| Compound | Space group | lab value | Method | Result |
|---|---|---|---|---|
| tetragonal In3 Ti1 | No. 139 | - | r2SCAN | crystal density 7.75 g cm⁻³; signed distance to the hull of all other phases (positive above) 91 meV per atom; cohesive energy (E_coh) 3.10 eV/atom; DOS(E_F) 0.45 per eV per atom |
| LiLa2TaO6 | P21/c | - | r2SCAN | crystal density 7.21 g cm⁻³; signed distance to the hull of all other phases (positive above) 3 meV per atom; cohesive energy (E_coh) 6.84 eV/atom |
| tetragonal Al1 O4 Sm1 Sr1 | No. 107 | - | r2SCAN | crystal density 6.44 g cm⁻³; signed distance to the hull of all other phases (positive above) 8 meV per atom |
| rhombohedral Co1 F6 Zn1 | No. 148 | - | r2SCAN | crystal density 4.13 g cm⁻³; signed distance to the hull of all other phases (positive above) -5 meV per atom; cohesive energy (E_coh) 3.54 eV/atom |
| HfTaC2 | I41/amd | Ta0.5Hf0.5C (alloy, rock salt, Fm-3m): density = 13.6 g/cm³ (X-ray diffraction) | r2SCAN | crystal density 13.59 g cm⁻³; signed distance to the hull of all other phases (positive above) 15 meV per atom; cohesive energy (E_coh) 8.30 eV/atom; DOS(E_F) 0.26 per eV per atom |
| tetragonal Li2 Mg1 S4 Sn1 | No. 82 | - | r2SCAN | crystal density 2.66 g cm⁻³; signed distance to the hull of all other phases (positive above) -10 meV per atom; cohesive energy (E_coh) 3.71 eV/atom |
| orthorhombic In2 Rb3 Sb2 | No. 71 | - | PBEsol | crystal density 4.29 g cm⁻³; signed distance to the hull of all other phases (positive above) 28 meV per atom; DOS(E_F) 0.32 per eV per atom |
| monoclinic Fe2 O7 Ti2 | No. 12 | - | r²SCAN+U | crystal density 3.92 g cm⁻³; signed distance to the hull of all other phases (positive above) 91 meV per atom |
| chalcopyrite BeSnP2 | - | - | r²SCAN+rVV10 | crystal density 3.99 g cm⁻³; signed distance to the hull of all other phases (positive above) 0 meV per atom; cohesive energy (E_coh) 3.91 eV/atom |
| tetragonal Au1 Rb1 S2 | No. 127 | - | r²SCAN+rVV10 | crystal density 5.55 g cm⁻³; signed distance to the hull of all other phases (positive above) -25 meV per atom; cohesive energy (E_coh) 3.37 eV/atom |
| orthorhombic B2 Ca1 Rh2 | No. 70 | - | r2SCAN | crystal density 6.19 g cm⁻³; signed distance to the hull of all other phases (positive above) -39 meV per atom; cohesive energy (E_coh) 5.77 eV/atom; DOS(E_F) 0.16 per eV per atom |
| ZrVO3 | R3c | - | r²SCAN+U | crystal density 5.35 g cm⁻³; signed distance to the hull of all other phases (positive above) 35 meV per atom |